First-principles data

Within rev-vdW-DF2, the band of the bend of OH bonded to In and Zn (mixed with the Ga-O stretch of O bonded to Ga and Si; the lower in wavenumber of 2 such; one mode per cell) at the reacting site after the step O-H* + O-SiH2(NEt2)* → (O)2SiH2* + HNEt2 (earlier: SiH2(NEt2)2 binds at O-H and loses NEt2 as HNEt2) on OH-terminated amorphous InGaZnO₄ (6.9 OH nm⁻²) (cell area 1.2 nm²) (remark: not checked against measurements; one small patch, and a learned potential made the glass; the product may have lower forms; less sure, as it couples to atoms that were held) is found to have an IR intensity per cell with the field normal to the surface of 17 km/mol.

Within r²SCAN+rVV10, the band of the Si-O stretch of OH bonded to Si (mixed with the motion of the slab's own bonds; bend of OH bonded to Si; the higher in wavenumber of 2 such; one mode per cell) at the reacting site after the step O-H* + O-Si(nPr)Cl2* → (O)2Si(nPr)Cl* + HCl (earlier: Si(nPr)Cl3 binds at O-H and loses Cl as HCl) on OH-terminated amorphous SiO₂ (4.1 OH nm⁻²) (cell area 1.5 nm²) (remark: not checked against measurements; one small patch, and a learned potential made the glass; the product may have lower forms) is found to have an IR intensity per cell with the field normal to the surface of 0.1 km/mol.

The band of the antisymmetric stretch of H bonded to Ge and Si (one mode per cell) at the reacting site after the step Ge2H6(g) → Ge2H5* + H* (at neighbouring atoms of two dimers in one row (bare Si and bare Ge)) on clean Si(001)-2×1 (2.4 nm² cell) was studied in PBEsol (remark: not checked against measurements; the product may have lower forms), where its IR intensity per cell with the field normal to the surface equals 150 km/mol.